DFT results

| Crystal | Space group | Functional | Result |
|---|---|---|---|
| Pd₅Cu₃ intermetallic | #65 | r2SCAN meta-GGA | modulus of rigidity (G) 49.8 GPa; Young's modulus E 136 GPa; Poisson's ratio 0.37; theoretical density 10.9 g/cm^3; bulk modulus of elasticity 176 GPa; universal anisotropy index (5G_V/GR + KV/KR − 6) 1.9 |
| Hf2Ti3Zn3 | Pmmm | r2SCAN meta-GGA | N_5d(EF) of Hf in states/(eV·Hf atom) 0.78; N_3d(EF) of Ti in states/(eV·Ti atom) 0.81; N_3d(EF) of Zn in states/(eV·Zn atom) 0.014 |
| ScHfGe₄ (scandium hafnium germanide) | #38 | r2SCAN meta-GGA | reflectance (λ = 450 nm) 52 %; reflectance (λ = 550 nm) 55 %; reflectance (λ = 633 nm) 59 %; reflectance (λ = 650 nm) 60 % |
| Li₂AgIrF₈ (lithium silver iridium fluoride) | #65 | HSE06 hybrid DFT | calculated direct band gap 1.78 eV |